Task: estimate the HSE06 result for CuGaSnSe4 (space group I-4) (-2% biaxial strain in the (001) plane).
Answer: out-of-plane strain normal to (001) 1.873 %

Q: What does r2SCAN give for dicopper tin trisulfide (Cu2SnS3) (space group Immm, No. 71)?
A: The electronic DOS in a window of about ±0.2 eV centered on the Fermi energy is 0.519 states/eV per atom.

Task: estimate the r2SCAN result for indium bismuthide (InBi) (space group P4/nmm, No. 129) ((100)-plane biaxial strain: +4.5%).
Answer: lowest zone-center optical phonon frequency (negative if imaginary) 33.46 cm^-1

Task: estimate the r2SCAN result for Ti5ZnTl2 (space group I4/mmm).
Answer: electronic DOS in a window of about ±0.2 eV centered on the Fermi energy 1.002 states/eV per atom